Simulation summary

According to r²SCAN molecular dynamics, the recoil ejection of SiH from the surface of initially clean asymmetric-dimer Si(100)-p(2×2) with H added to a coverage of 5.1 × 10¹⁴ atoms/cm² (kick along the outward normal to the group SiH as a whole, which has 3 Si-Si bonds to the surface and whose Si lies 1.39 Å below the highest atom, 1.18 nm² cell at 0 K, one trajectory after a recoil of 9.696 eV) has an E_k of SiH normal to the surface (t = 6.84 fs) of 8.62 eV, an E_k of SiH normal to the surface (t = 14.16 fs) of 6.39 eV, an E_k of SiH normal to the surface (t = 22.79 fs) of 4.16 eV, an E_k of SiH normal to the surface (t = 32.39 fs) of 2.96 eV, an E_k of SiH normal to the surface (t = 44.21 fs) of 2.20 eV and an E_k of SiH normal to the surface (t = 58.69 fs) of 1.55 eV. At the r²SCAN molecular dynamics level, the recoil ejection of SiH from the surface of α-cristobalite SiO2(101) with 4.9 Si-H per nm² (kick along the outward normal to the group SiH as a whole, which has 3 Si-O bonds to the surface and whose Si lies 1.35 Å below the highest atom, 1.63 nm² cell at 0 K, one trajectory after a recoil of 23.13 eV) shows an E_k of SiH normal to the surface (t = 4.42 fs) of 20.06 eV, an E_k of SiH normal to the surface (t = 9.01 fs) of 14.37 eV, an E_k of SiH normal to the surface (t = 14.61 fs) of 8.97 eV, an E_k of SiH normal to the surface (t = 21.82 fs) of 5.71 eV, an E_k of SiH normal to the surface (t = 30.76 fs) of 3.96 eV and an E_k of SiH normal to the surface (t = 42.21 fs) of 2.50 eV. According to r²SCAN molecular dynamics, the recoil ejection of SiH from the surface of slab of Si0.5Ge0.5(100)-(2×1) with one H at each end of every surface dimer (kick along the outward normal to the group SiH as a whole, which has 3 Si-Ge bonds to the surface and whose Si lies 1.47 Å below the highest atom, 1.22 nm² cell at 0 K, one trajectory after a recoil of 8.318 eV) has an E_k of SiH normal to the surface (t = 7.36 fs) of 7.31 eV, an E_k of SiH normal to the surface (t = 15.29 fs) of 5.21 eV, an E_k of SiH normal to the surface (t = 24.3 fs) of 3.32 eV, an E_k of SiH normal to the surface (t = 35.74 fs) of 2.27 eV, an E_k of SiH normal to the surface (t = 50.16 fs) of 1.59 eV and an E_k of SiH normal to the surface (t = 68.51 fs) of 1.15 eV.